Within r2SCAN+SOC, Pt8In (I4/mmm) is found to have a calculated band gap of 0.00 eV.

A neutral H interstitial defect in ZnIr2Cr (P4/mmm) (vs. pure elements, 32 atoms/cell) was studied in HSE06 hybrid DFT (remark: doubtful: it includes the strain energy of another functional's geometry), where its defect formation energy equals 0.22 eV.